First-principles data

Calculations on monoclinic Mg3CdHg2S6 (space group C2/m) with HSE (remark: doubtful: it includes the strain energy of another functional's geometry) yield an energy of mixing ΔE_mix (reference states: MgHgS2 and MgCdS2, both in space group R-3m) of -1.553 meV per atom.